Within HSE06 ΔSCF on r²SCAN+rVV10 geometries, a surface Hf atom (bonded to 6 O, and to Cl of the adsorbate; 1.8 Å below the adsorbate-free surface's top heavy atom; one of 2 alike) beside intact adsorbed SiMeCl3 on hydroxylated monoclinic HfO$_2$($\bar{1}$11) surface (2.3 terminal OH/nm², 2.3 bridging OH/nm²) (coverage = 0.76/nm2) (remark: its lab check passed, but had no case like this; its calibration, in a metal, may not carry over; at best metastable, as a reacted form is lower; less sure for a transition metal in a compound) is found to have a core-level Hf 4f7/2 binding energy (from the vacuum level of the adsorbate-free surface, calibrated to one measured line) of 21.38 eV.